Pd2Al3 [P-3m1], free-standing 1.48 nm thick (11-20) film, 7 atomic layers by RPBE on rescaled r2SCAN geometries (remark: this method missed its lab check on elements' work functions) -> workfunction ϕ 4.57 eV
amorphous In-Zn-O with In:Zn = 2:1, O atom (bonded to 4 In; 3.69 Å from the defect) at an O vacancy holding two H (charge 0; as two H on metals; the missing O was bonded to 1 In and 2 Zn; nearest metals Zn at 2.0 Å, In at 2.1 Å, Zn at 2.3 Å, In at 3.4 Å and In at 3.4 Å) by r2SCAN meta-GGA (remark: not checked against measurements; a learned potential made the glass; with the core hole its sign may differ) -> O 1s binding energy shift in the initial-state approximation, relative to the O mean in the pristine film 0.17 eV, O 1s binding energy shift in the initial-state approximation, relative to the same atom without the defect -0.06 eV